First-principles data

When the (100) SnTaO3 surface [C2, no. 5] (7.7 Å slab) is calculated with PBEsol, the ionization potential is 5.71 eV.
When a sheet of ZrBrCl [P21/m, no. 11] (1 layer thick) is calculated with HSE03, the ionization potential is 4.77 eV.